Calculated properties

InGaZnO<sub>4</sub> (amorphous), Ga atom (bonded to 5 O at 1.89 to 1.99 Å), defect-free, melt-quenched sample 7
functional: DFT (r2SCAN)
remark: such values missed their lab check; a learned potential made the glass
⁷¹Ga quadrupole coupling constant (C_Q): -14.6 MHz
quadrupolar asymmetry: 0.58